Simulation summary

Formula; Symmetry; Functional; Result
hexagonal YPtSn; P6̄2m, no. 189; DFT (r2SCAN); "average Bader volume of Y 15.1 Å³; average Bader volume of Pt 27.3 Å³; average Bader volume of Sn 22.6 Å³"
Ti3Rh2Pd3; P-62m; DFT (r2SCAN); "ε″ (interband, 3 eV) 24; ε″ (interband, 5 eV) 10"
rhombohedral Sm₃Rh₂; R3̄, no. 148; DFT (r2SCAN); "bare conduction-electron plasma energy Ep 1.96 eV; lowest volume plasmon energy Ep 10.89 eV; absorptance averaged over the solar spectrum in the opaque limit 42 %; visible light transmission (VLT) through a 10 nm film 18 %; energy width ΔE of the hyperbolic window 0.00 eV; average interband ε₂ between 800 and 2500 nm 39"
CaMg2AgAu4; R-3m; DFT (r2SCAN); "ε″ (interband, 0.5 eV) 88; ε″ (interband, 0.75 eV) 55; ε″ (interband, 1 eV) 33; ε″ (interband, 1.25 eV) 24; ε″ (interband, 1.5 eV) 23; ε″ (interband, 2 eV) 13"